* BiSbS₃ [Pnma]: AMSET (on HSE06's bands) μ_e in the photodiode 53.1 cm2/V·s, μ_h (photodiode) 7.1 cm2/V·s
* CdPbRb₂Br₄Cl₂ [P2₁/c], wavelength: 266, thickness: 1200, diameter: 40, bias: 3, gap: HSE06, bands: semilocal: AMSET (on r²SCAN's bands) μ_e in the photodiode 9.1 cm2/V·s, μ_h (photodiode) 3.0 cm2/V·s